PBEsol on HSE06 geometries gives an O vacancy with added N (charge +5; 3.5 Å into the amorphous InGaZnO4 from the interface; nearest its centre are N at 0.0 Å, O at 1.2 Å and O at 1.2 Å) in a stack of Al2O3 on InGaZnO4 (both amorphous) (remark: atoms' shifts narrowly missed their lab check; one small model of the interface; includes a wider rearrangement of the stack; an unsure alignment; atoms move off their sites; the defect has rebonded away from its first site) a defect-induced initial-state In 3d binding-energy shift for one atom 3.1 Å from the defect center (lower-valued of 2 site types at that distance) of 1.26 eV, an initial-state ΔBE(In 3d) due to the defect (single atom, higher ΔBE of 2 site types 3.1 Å from defect center) of 1.32 eV, a defect-induced initial-state O 1s binding-energy shift for one atom 3.3 Å from the defect center (lower-valued of 2 site types at that distance) of 0.27 eV, an initial-state ΔBE(O 1s) due to the defect (single atom, higher ΔBE of 2 site types 3.3 Å from defect center) of 0.61 eV, a defect-induced initial-state Zn 2p core-level shift for one atom 3.4 Å from the defect center of 0.46 eV and a defect-induced initial-state O 1s core-level shift for one atom 3.5 Å from the defect center of 0.69 eV.

PBEsol on HSE06 geometries predicts that an O vacancy with added H (charge +1; 1.3 Å into the amorphous SiO2 from the interface; nearest its centre are H at 0.0 Å, O at 1.0 Å and O at 1.5 Å) in a stack of amorphous SiO2 on amorphous InGaZnO4 (remark: atoms' shifts narrowly missed their lab check; one small model of the interface; includes a wider rearrangement of the stack; atoms move off their sites; the passivant doesn't stay bonded at the defect; a lower structure may be missing) has an initial-state In 3d core-level shift (CLS) in binding energy due to the defect for a single atom at 2.9 Å from its centre (2nd highest in value of 3 inequivalent sites there) of 0.25 eV, an initial-state In 3d BE shift due to the defect for the atom with the highest of 3 distinct values 2.9 Å from its center of 0.41 eV, a defect-induced initial-state O 1s core-level shift for one atom 3.1 Å from the defect center of 0.12 eV, a defect-induced initial-state O 1s binding-energy shift for one atom 3.2 Å from the defect center (lower-valued of 2 site types at that distance) of -0.10 eV, an initial-state ΔBE(O 1s) due to the defect (single atom, higher ΔBE of 2 site types 3.2 Å from defect center) of 0.08 eV and a change in O 1s binding energy on introducing the defect (initial-state model, single-atom value, 3rd highest among 3 kinds of site 3.4 Å from the defect centre) of 0.02 eV.